First-principles data

Q: What does r2SCAN give for a K atom occupying a Sr lattice site (KSr) (site 2 of 2) in Sr₂CuSi in R3m, #160 (site fraction 1/26)?
A: The lattice constant a is 4.215 Å, the lattice constant c is 24.75 Å, the mean distance from the doped site to its 6 nearest neighbours is 3.407 Å and the change in volume per atom is 0.456 %.